Computed values

compound, case, theory, remark, result
the reaction CHC* → CH* + C* on Mo(111), -, optB88-vdW//rev-vdW-DF2, not checked against measurements, reaction energy with each species adsorbed separately 0.41 eV
surface-hydroxylated m-HfO2(-111) (2.3 OH_t and 2.3 OH_br per nm²), "O atom (bonded to C and Al, and to Hf of the surface) of intact adsorbed AlMe2(OiPr), adsorbed at a surface density of 0.76 × 10¹⁴ per cm²", r2SCAN+rVV10, -, d(O–C) 1.46 Å; d(O–Al) 1.88 Å; O–Hf(surf) bond length 2.15 Å; vertical distance above the highest heavy atom of the adsorbate-free surface 0.5 Å
single adsorbed Ru atom at a B step on Ru(0001) with a triangular microfacet and an ordered W in every third edge site, -, transition-state theory on RPBE with PBEsol's prefactor, the same calculation in r2SCAN+rVV10 missed its lab check on barriers; the added element's arrangement is assumed, "k_hop,down per path (T = 25 °C) 320 s⁻¹; k_hop,down per path (T = 100 °C) 32000 s⁻¹; k_hop,down per path (T = 250 °C) 6.1e+06 s⁻¹; k_hop,down per path (T = 400 °C) 1.1e+08 s⁻¹"
"a-InGaZnO4 (low density, 5.53 g/cc)", "O atom (bonded to 1 In and 2 Ga; 2.65 Å from the defect) at an O vacancy holding one H (charge +1; as H on metal; the missing O was bonded to 2 In and 1 Ga; nearest metals Ga at 2.0 Å, In at 2.1 Å, In at 2.7 Å, Ga at 3.0 Å and Zn at 3.3 Å)", LAK on r2SCAN geometries, such values missed their lab check; a learned potential made the glass, C_Q(¹⁷O) 5.08 MHz
Si, K at a substitutional site, DD-RSH-CAM, this charge state isn't settled, "K–Si nearest-neighbour bond length for charge +2 2.97 Å; Δr(K) from the lattice site, q = +2 0.48 Å"
tBuCOOH adsorbed on amorphous SiO2 with 4.1 Si-CH3 per nm², "adsorbed without dissociation, 0.69/nm²", rev-vdW-DF2//r2SCAN+rVV10, "not checked against measurements; one small patch, and a learned potential made the glass; at best metastable, as a reacted form is lower in r2SCAN+rVV10", E_ads (negative for stable adsorption) -0.55 eV
an isolated pair of neutral Ge and La atoms, "lowest electronic state found, relative to the separate atoms", scalar-relativistic PBE0, not checked against measurements, pair potential V(r) at r = 1.3 Å 60.45 eV; pair potential V(r) at r = 1.4 Å 40.23 eV; pair potential V(r) at r = 1.5 Å 26.23 eV; pair potential V(r) at r = 1.6 Å 16.62 eV; pair potential V(r) at r = 1.8 Å 5.610 eV; pair potential V(r) at r = 2 Å 0.483 eV
β-Si3N4(0001) surface terminated with 6.0 Si-H and 6.0 NH groups per nm², "reaction Si-H* + RuO4 → Si-(RuO4·H)*, 1.50 nm² supercell, gas pressure 10 Pa", transition-state theory on r2SCAN+rVV10, this method missed its lab check on sticking probabilities; an electron probably moves on adsorption, Arrhenius Ea of the reaction from the adsorbed state at 250 °C 0.33 eV; log10 of the prefactor of the reaction from the adsorbed state in s⁻¹ at 250 °C 12.2; base-10 logarithm of the unimolecular rate constant from the adsorbed state in s⁻¹ at 250 °C 9.1
alpha-Al2O3, "Ga replacing Al next to C replacing Al, charge +1, atom: Ga with 6 O at 1.81 to 2.35 Å, part of the defect", r2SCAN ΔSCF, "such values missed their lab check, which had only other elements", "Ga 2p XPS chemical shift vs. Ga on the Al site (q = 0) 0.38 eV; initial-state term of ΔEB(Ga 2p) (reference: Ga on the Al site, defect charge 0) 0.40 eV; final-state component of the Ga 2p CLS (vs. Ga_Al with q = 0) -0.02 eV"
"shorted PbTiO3-based FeCAP (P4mm phase, (001) orientation) with Pt(001) electrodes", "17 cation planes thick, ending in TiO2, fcc Pt strained to fit the film, abrupt single-domain model, with Sn in place of all the outermost cations at its top interface, polarized toward the top interface, planes counted from the interface that the polarization points away from", r2SCAN+rVV10, not checked against measurements, mean net Bader charge on the cations of cation layer 13 2.27 e; mean net Bader charge on the cations of cation layer 14 1.42 e; mean net Bader charge on the cations of cation layer 15 2.27 e; mean net Bader charge on the cations of cation layer 16 1.44 e; mean net Bader charge on the cations of cation layer 17 2.10 e
gaseous Ag(tfac), tfac: trifluoroacetylacetonato, PBE0-D3(BJ), -, r(Ag-O) between the central atom and the ligand 2.186 Å; IAO atomic charge at the Ag center 0.77 e; q(Ag) of the central atom from Bader analysis 0.73 e
aqueous equilibrium [Fe(H2O)6]³⁺ + C6H5O7³⁻ ⇌ [Fe(C6H5O7)(H2O)3] + 3 H2O, "ligand, in any protonation state: citrate", r2SCAN-D4/SMD//B3LYP-D4 with 12 explicit outer waters, the same calculation in ωB97M-V/SMD missed its lab check; the method's mean absolute error on like measurements is 1.9 log units, log stability constant (log₁₀ K) at 25 °C 19.4
beta-Ga2O3, "Ti replacing Ga, Ga_oct site, q = +1, 1×10²⁰ defects cm⁻³, T = 300 K, RTA without phonon-electron scattering", PBEsol (partly with r2SCAN force constants) + T-matrix and Boltzmann transport, the same calculation in r2SCAN missed its lab check on dopants that give free carriers; the defect's scattering is probably a little low; the change in the bonds probably reaches beyond the atoms calculated, frequency up to which the spectral thermal conductivity integrates to 50% of κ_lat 2.2 THz; phonon MFP Λ at κ_cum/κL = 50% 76 nm